The reaction O-Mo(NtBu)2(NMe2)* + H2O → O-Mo(NtBu)(NHtBu)(NMe2)(OH)* (addition across a double bond; following O-H* + Mo(NtBu)2(NMe2)2 → O-Mo(NtBu)2(NMe2)* + HNMe2; the grafted Mo is bonded to one O of the surface) on α-cristobalite SiO₂(101) with single silanols (one OH per surface Si) at 4.9 per nm² (in-plane supercell area 1.63 nm²) was studied in HSE06-D3(BJ)//r2SCAN+rVV10 (remark: not checked against measurements), where its barrier height referenced to the adsorbed state equals 1.15 eV, its E_TS relative to separated reactants equals 0.99 eV, its activation energy for the back reaction equals 0.72 eV and its energetic span of the reaction path (largest rise from any state to a later one) equals 1.15 eV.
The etch step (*Ge)(*Si)SiF2 → the surface without it + SiF2(g) (SiF2 leaving; once the site has reacted with 1 F2; Ge in place of one of the site's Si neighbours) on Si(100)-(2×1), with one F on each dimer atom (1.18 nm² cell) was studied in HSE06-D3(BJ)//r2SCAN+rVV10 (remark: r2SCAN+rVV10 missed its lab check on barriers; no saddle was found), where its kinetic barrier equals 3.12 eV and its effective activation energy E_a,eff (largest uphill climb from any state to a later one, desorption included) equals 3.12 eV.